Simulation summary

## Al4As2S3 in Imm2, orthorhombic
r2SCAN+rVV10 results
bulk modulus K: 49 GPa

## Cs4Sn2Br3Cl9 in Cmm2, orthorhombic
r2SCAN results
bulk modulus K: 11 GPa

## Cs2PdC2 in P-3m1, trigonal
r2SCAN+rVV10 results
bulk modulus K: 34 GPa

## Li2Zr4N5 in P-3m1, trigonal
r2SCAN results
bulk modulus K: 194 GPa

## Sr2GaIrAsO3 in P4/nmm, tetragonal
PBEsol results
bulk modulus K: 103 GPa

## Rb4NbInP4 in I222, orthorhombic
r2SCAN results
bulk modulus K: 24 GPa

## Tl6TeO12 in R-3, rhombohedral
r2SCAN results
bulk modulus K: 137 GPa

## dichlorodioxomolybdenum(VI) in Fmm2, orthorhombic
r2SCAN+rVV10 results
bulk modulus K: 25 GPa

## WTc in P4_2/mmc, tetragonal
r2SCAN results
bulk modulus K: 315 GPa

## molybdic anhydride in Cc, monoclinic
r2SCAN+U results
bulk modulus K: 33 GPa

## AgCuZnGaSe4 in I-4, tetragonal
r2SCAN+rVV10 results
bulk modulus K: 67 GPa

## IrPTe in Pbca, orthorhombic
r2SCAN results
bulk modulus K: 158 GPa